First-principles data

amorphous In2O3, reaction In-O + NH3 → In-NH2 + H-O of one molecule with one In-O bond, at one 2.15 Å bond picked for a low product, with the attacked In bonded to 6 O, and the leaving O to 4 In at angles of 95°, 103° and 124° to the bond
functional: rev-vdW-DF2 on r2SCAN+rVV10 geometries
remark: barely checked against measurements; a learned potential made the glass; other bonds change too; probably about 0.2 eV too low, to judge by coupled cluster on molecules; the search is unsure in glasses with a metal; leaves out any barrier to the bond's final parting
saddle-point energy (isolated molecule + pristine glass taken as zero): 2.05 eV
E_act with respect to the molecule's most favorable state next to the bond: 0.89 eV

reaction AlH3(N(CH3)3)* → AlH2(N(CH3)3)* + H* on Al/Ni-terminated NiAl(110) precovered with 3.2 PF3 per nm², 0.94 nm² cell
functional: optB88-vdW//rev-vdW-DF2
remark: the same calculation in rev-vdW-DF2 missed its lab check on clean surfaces' barriers
intrinsic activation energy of the surface step, from the adsorbed reactant: 0.03 eV
transition-state energy referenced to the vapor-phase reactant: -2.03 eV
coverage-induced shift of the transition-state energy from its clean-surface value, both relative to the gas phase: -0.31 eV

H-terminated Si(100)-(2×1) with one H per dimer atom, reaction Si-H* + SiH2(NHtBu)2 → Si-NHtBu* + SiH3(NHtBu) (ligand's swap with surface hydrogen), 1.18 nm² cell
functional: r2SCAN+rVV10
remark: not checked against measurements
Ea (from the adsorbed state): 1.45 eV
relative energy of the TS (separated reactants = 0): 0.88 eV
E(TS) − E(adsorbed products): 1.22 eV
largest energy rise from any state to any later state along the reaction coordinate, including product desorption: 1.45 eV

gas-phase dissociative electron attachment e⁻ + Mo(MeCp)(CO) → Mo(MeCp)⁻ + CO
functional: CCSD(T)//ωB97X-D3(BJ)
remark: not checked against measurements; some of this molecule's thresholds have a large triples correction; a ground state's spin is unsure
Eth (thermochemical, 0 K): 1.26 eV

one adsorbed copper atom at a step with a triangular microfacet (B type) on the (111) surface of palladium
functional: transition-state theory on PBEsol
remark: the same calculation in r2SCAN+rVV10 missed its lab check on barriers; the program warned about an electronic state; only a scale, as the barrier is under 3 kT
terrace hopping rate per path at 250 °C: 1.7e+11 s⁻¹
terrace hopping rate per path at 400 °C: 3e+11 s⁻¹

SiCl3* → SiCl2* + Cl* on Rh(100)
functional: r2SCAN+rVV10//rev-vdW-DF2
remark: not checked against measurements
energy of reaction with all species adsorbed separately: -1.08 eV

surface-hydroxylated m-HfO2(001) (7.6 OH_br/nm²), O atom (in MoO2; bonded to Mo, and to Hf of the surface) of the adsorbed product of the step O-H* + O-MoO2Cl* → (O)2MoO2* + HCl (earlier: MoO2Cl2 binds at O-H and loses Cl as HCl), coverage 0.95 per nm²
functional: r2SCAN on r2SCAN+rVV10 geometries
remark: the product may have lower forms
Bader charge on O in the ground state: -1.01 e
Bader atomic charge q(O) in the core-hole final state, hole charge counted: -0.66 e
core-hole-induced increase in the adsorbate's Bader electron count (overestimates CT): 0.46

InSb (indium antimonide), Co interstitial defect
functional: DD-RSH-CAM
remark: an unsure finite-size correction; a lower state may be missing; not converged with the cell's size; a charge may not be stable; this method missed its lab check on levels
ZPL for capture of a valence-band hole (initial charge state +1): 0.27 eV
Franck-Condon shift dFC for capture of a hole by a center of charge +1: 0.24 eV
average vibrational quantum for hole capture by a center of charge +1: 14 meV
lower bound on the Huang–Rhys factor S for hole capture in charge state +1: 17.5
crossing-point barrier for nonradiative multiphonon hole capture by the center in charge state +1: 0.00 eV